Calculated properties

hydrolytic cleavage of the niobium–oxygen bond of the Nb2O5 model compound NbO(OH)2-ONbO(OH)2 by H2O in an aqueous medium, 3 further explicit waters, in pure water, hydrolysis
functional: LC-ωPBE-D3(BJ)/SMD//B3LYP-D4
remark: this method missed its lab check; the metal has fewer neighbors than in many solids, so may react far more easily than its film; the metal may hold too few waters; ωB97M-V's barriers on metals are below measured ones; forms with a further bridge, which can be much lower, were left out
Gibbs free energy barrier at 25 °C (largest rise from the reactants or any preceding minimum): 39.3 kJ/mol
common logarithm of the transition-state theory (TST) rate per bond per second in pure water at 25 °C: 5.9

Si(OH)3-Si(OH)3/HF2⁻ etch reaction (silicon cluster model, Si-Si bond breaking, aqueous), 3 further explicit waters, etchant at 1 mol/L, associative path
functional: LC-ωPBE-D3(BJ)/SMD//B3LYP-D4
remark: this method missed its lab check
Gibbs free energy barrier at 25 °C (largest rise from the reactants or any preceding minimum): 93.8 kJ/mol
log10 of the pseudo-first-order Eyring rate constant per bond in s⁻¹ at 25 °C and 1 mol/L etchant: -3.6